{"formula": "PbSe2", "sg": "P-3m1", "xc": "vdW-DF3-opt2", "energy of formation [eV/atom]": -0.13}
{"formula": "ScFe10Si2", "sg": "C2/m", "xc": "r²SCAN", "energy of formation [eV/atom]": -0.19}
{"formula": "zircon-type ThGeO4", "xc": "r²SCAN", "energy of formation [eV/atom]": -3.01}
{"formula": "Sn8Nb7O24(PO4)", "sg": "Cm", "xc": "r2SCANh", "energy of formation [eV/atom]": -2.22}
{"formula": "Rh2CdGa", "sg": "P4/mmm", "xc": "r²SCAN", "energy of formation [eV/atom]": -0.51}
{"formula": "Pd5InSe2", "sg": "I4/mmm", "xc": "rev-vdW-DF2", "energy of formation [eV/atom]": -0.38}
{"formula": "Li2CdSiO4", "sg": "Pnma", "xc": "r²SCAN", "energy of formation [eV/atom]": -2.39}
{"formula": "Mn2Fe3Al4", "sg": "C2/m", "xc": "r²SCAN", "energy of formation [eV/atom]": -0.20}